Calculated properties

H/Si(111) at a coverage of one H on every top-layer Si atom, etch step (*Si)GeBr3 + HF(g) + H2O(g) → *SiH + GeBr3F(g) + H2O(g) (HF breaking the last Ge-Si back bond, with H2O as the proton's relay), cell area 1.15 nm² by transition-state theory on rev-vdW-DF2//r2SCAN+rVV10 (remark: r2SCAN+rVV10 missed its lab check on barriers) -> log10 of the rate constant in s⁻¹ for passage from the adsorbed state through the TS at 25 °C -30.8, log10 of the rate constant in s⁻¹ for passage from the adsorbed state through the TS at 250 °C -13.0, log10 of the rate constant in s⁻¹ for passage from the adsorbed state through the TS at 600 °C -3.5